Computed values

Calculations on monoclinic Al3 Ga2 N6 Sc1 (C2/m) with PBEsol yield a bulk modulus of 239 GPa.
Calculations on orthorhombic Br1 I1 In2 (Amm2) with LDA yield a bulk modulus of 25 GPa.
Calculations on monoclinic Al4 As2 Ga3 In1 P6 (Cm) with PET-OMAD-S (machine-learned potential) yield a bulk modulus of 75 GPa.
Calculations on trigonal Ag1 Cu2 Ni1 (P-3m1) with MACE-MPA-0 (machine-learned potential) yield a bulk modulus of 118 GPa.
With PET-OMat-S (machine-learned potential), we obtain for rocksalt NaBr (Fm-3m) a bulk modulus of 21 GPa. Measurements on it find a bulk modulus of 20.3 GPa (piston volume).
With GFN1-xTB (tight binding), we obtain for cubic As3 Ga4 P1 (P-43m) a bulk modulus of 61 GPa.
With MACE-MPA-0 (machine-learned potential), we obtain for Ti4CrMoN6 (C2/m) a bulk modulus of 253 GPa.
With PET-OMat-S (machine-learned potential), we obtain for monoclinic C3 Mo1 N3 Nb2 Ta2 W1 (Cm) a bulk modulus of 319 GPa.